DFT results

orthorhombic Ag2TeS (Cmc2_1), n-type carriers by HSE06 with spin–orbit coupling → highest power factor normalised by the relaxation time at 900 K with a Seebeck coefficient of magnitude no less than 100 microvolts per K 35 ×10¹⁰ W/(m K² s)
orthorhombic Ga2Te3 (Imm2), valence-band holes by HSE06 with spin–orbit coupling → peak thermoelectric power factor per relaxation time at 300 K 11 ×10¹⁰ W/(m K² s), peak thermoelectric power factor per relaxation time at 600 K 21 ×10¹⁰ W/(m K² s), peak thermoelectric power factor per relaxation time at 900 K 30 ×10¹⁰ W/(m K² s)